Rb2TeSe4 (space group No. 12), positive charge carriers (holes) by r2SCAN + SOC (remark: The undoped crystal's own electrons and holes change the coefficient by 10 μV/K or more up to 10¹⁸ per cm³ at 900 K, and the second set's often at heavier doping and lower temperature too. Those values hang on the gap, and on giving electrons and holes the same relaxation time. r2SCAN usually makes a gap too narrow. HSE06 gives these bands a gap of 1.62 eV) → Seebeck coefficient (1e+18 cm⁻³ doping, 900 K) 552 μV/K, Seebeck coefficient (1e+19 cm⁻³ doping, 900 K) 546 μV/K, Seebeck coefficient (1e+20 cm⁻³ doping, 900 K) 351 μV/K, Seebeck coefficient (1e+21 cm⁻³ doping, 900 K) 159 μV/K